At the HSE level, Au replacing Ge in rutile germania (P42/mnm, No. 136) (charge 0, spin 1/2, about C2h symmetry, nucleus: Ge with 6 O at 1.82 to 1.93 Å, 2.94 Å from the atom with the most spin, mean of 2 alike) (remark: the isotropic part lacks core polarization) shows a germanium-73 hyperfine tensor eigenvalue closest to zero of 6.16 MHz, a germanium-73 hyperfine tensor eigenvalue with the middle absolute value of 6.63 MHz and a ⁷³Ge principal hyperfine coupling constant (largest in magnitude) of 6.63 MHz.